crystal  symmetry  system  functional  E_f [eV atom⁻¹]
NaBa2Sr2SiS4  I-4  -  r2SCAN  -1.92
tin phosphide (SnP3)  R-3m  -  r2SCAN+rVV10  -0.04
K4Cu2Te2S  P-1  -  r2SCAN  -0.89
manganese iron rhodium antimonide (Mn2FeRh4Sb)  Pmmn  -  r2SCAN  -0.43
LaBiGeO6  P312  -  r2SCAN  -2.05
RbKNaTlF6  P-1  -  HSEsol  -2.51
half-Heusler LiZnP  -  -  r2SCAN+rVV10  -0.64
LiTlHgZnS4  I-4  -  r2SCAN  -0.68
Na4Mg2Sn6B9N9Se10S6  P-6m2  -  r2SCAN+rVV10  -1.04
Zr8N5  P-4m2  -  r2SCAN  -1.52
Sc3SiSe2  C2/c  -  r2SCAN+rVV10  -1.57
zinc manganese iron oxide (Zn11Mn6Fe6O32)  R32  -  r2SCAN+U  -1.77
lanthanum cobalt hafnium oxide (La2CoHfO6)  P21/c  -  r2SCAN+U  -3.36
Re8Al9Ge7H  Pm  spin polarization neglected  r2SCAN  -0.20
LiBa7Ca8(O2)16  P1  -  PBE0  -1.85
Ba4AsO2  R-3m  -  rev-vdW-DF2  -1.79